Calculated properties

r2SCAN meta-GGA predicts that Y$_{3}$CeNa$_{4}$S$_{8}$ (space group R$\bar{3}$m, No. 166) has an opposite-spin valence band edge below the VBM of 2.05 eV and a CBM offset between the two spin channels of 0.04 eV.
r2SCAN+U gives Ce$_{3}$NaK$_{4}$O$_{8}$ (space group R$\bar{3}$m, No. 166) a magnetic polarization J of 0.043 T and a spin polarization P at the Fermi energy of 100 %.